r²SCAN+rVV10 predicts that beryllium-doped HfO₂, antipolar orthorhombic phase (Pbca), 3.12% of cation sites doped, 1.56% of oxygen sites vacant as compensation (clamped to the polar phase's (001) plane at +2% biaxial strain, in its own lowest orientation, one quasi-random Hf31BeO63 cell) has a mean Bader charge on Be atoms of 1.76 e, a mean Bader charge on Hf atoms of 2.73 e and a mean Bader charge on O atoms of -1.37 e.